Calculated properties

According to DFT-r2SCAN, scandium tantalum nitride (Sc₇Ta₂N₇) (R3m, No. 160) (remark: the magnetic order is undecided) has a magnetic moment per atom of 0.0 μB/atom.